Q: What does r2SCAN+rVV10 give for HoPSe2S2 [P-1]?
A: The cell volume per atom is 24.6 Å3/atom.